Calculated properties

We ran DFT-r2SCAN on silver copper sulfide (space group No. 63) and found that its density is 6.14 g/cm³, its energy above competing phases is 17 meV/atom and its cohesive energy is 3.42 eV/atom. When it is measured, the density is 6.26 g/cm³ (stromeyerite, from X-ray cell).